Within DFT-HSE06, Mn3Se2S4 [P3m1] is found to have a calculated energy band gap of 0.0 eV. gamma-InSe [R3m] was studied in DD-RSH-CAM with spin-orbit coupling, where its calculated energy band gap equals 1.4 eV. In the lab, it shows a band gap of 1.25 eV (γ, single crystal, 298 K, PL peak energy, exfoliated multilayer flake about 20 nm thick, photoluminescence).